Calculated properties

At the DD-RSH-CAM level, K<sub>4</sub>Ni<sub>3</sub>Si<sub>12</sub>P<sub>8</sub> in Pm-3n, No. 223 shows a calculated DD-RSH-CAM minimum direct gap minus fundamental gap of 0.01 eV. According to a model fitted to full electron-phonon transport (PBEsol, on bands fitted to HSE06's), ZnIn2GeN4 in I-42m (carriers: electrons) has a maximum n-type power factor (direction-averaged, from a model fitted to full matrix elements) of 14 μW/(cm K²). At the r²SCAN level, Mo<sub>3</sub>Tc<sub>2</sub>Si<sub>3</sub> in Fmmm, No. 69 shows a theoretical density of 8.51 g cm⁻³, a formation energy with respect to competing phases of 27 meV per atom, a cohesion energy of 5.83 eV per atom and a Fermi-level density of states of 0.74 per eV per atom. According to Meep, on r2SCAN with the gap of G₀W₀@r2SCAN, Sc<sub>3</sub>Pt<sub>2</sub>AuSnSb<sub>2</sub> in P3m1, No. 156 (gap: G0W0, wavelength: 365, period: 100, width: 30, height: 150) has a wire-grid polarizer extinction ratio at 365 nm of 33.4 dB and a TM transmittance of the wire-grid polarizer at 365 nm of 64 %. At the strained cells' levels (r2SCAN, without spin-orbit coupling) level, stannite Cu<sub>2</sub>HgSiTe<sub>4</sub> (temperature: 600, bands: hse06, carriers: holes, doping: 19) shows a deformation potential constant for holes of 2.4 eV. According to r²SCAN, Na<sub>3</sub>BaCa<sub>3</sub> in P-6m2, No. 187 has a bulk modulus B<sub>0</sub> of 12 GPa. According to r²SCAN, AgPtRhO<sub>4</sub> in P2/m, No. 10 has a modulus of rigidity (G) of 26 GPa and a Young's modulus E of 72 GPa. According to r²SCAN, La<sub>2</sub>YMg<sub>2</sub> in I4/mmm, No. 139 has a largest atomic magnetic moment of 0.23 μ_B, a J<sub>s</sub> of 0.00 T, a Fermi-level spin polarization magnitude of 0.00 % and a FM stabilisation energy against the most favourable competing order of -5 meV per magnetic atom. According to r²SCAN, Mn<sub>2</sub>AlHfSiN<sub>5</sub> in P2<sub>1</sub>, No. 4 has an average volume per atom of 12 A^3/atom. At the HSE level, Ac4Si3 in I-43d shows a magnetic moment of 0.0 μ_B/atom. At the GGA-PBEsol level, a (10-17)-oriented surface of HfTi<sub>2</sub>Nb<sub>4</sub>Mo in R-3m, No. 166 shows a work function Φ of 3.8 eV. At the r2SCAN+rVV10 level, a (110)-oriented surface of GeMo<sub>2</sub>O<sub>6</sub> in P4<sub>2</sub>/mnm, No. 136 shows a surface energy per unit area of 1.6 J m-2.